harmonic transition-state theory on r2SCAN+rVV10//rev-vdW-DF2 run on reaction AlH3(N(CH3)3)* → AlH2(N(CH3)3)* + H* on Al-terminated Al3Ta(110) precovered with 5.7 I per nm², 1.4 nm² cell (remark: the same calculation in rev-vdW-DF2 missed its lab check on clean surfaces' barriers; the layer rearranges into a higher form than its reference, and a lower one may exist; an adsorbed state may be short-lived; may be too fast, as any rise to the separated fragments isn't counted) finished: log10 of the forward rate coefficient in s⁻¹ at 200 °C = 9.3, log10 of the forward rate coefficient in s⁻¹ at 300 °C = 9.9, log10 of the forward rate coefficient in s⁻¹ at 400 °C = 10.4